First-principles data

We ran PBEsol on SrAg5Cd (I-4m2) and found that its C33 is 140.7 GPa, its C44 is 18.87 GPa, its Poisson's ratio (Hill) is 0.362, its longitudinal sound speed in the polycrystalline material is 3.546 km/s, its aggregate shear-wave velocity VS is 1.649 km/s and its Debye characteristic temperature from elastic data is 203.3 K.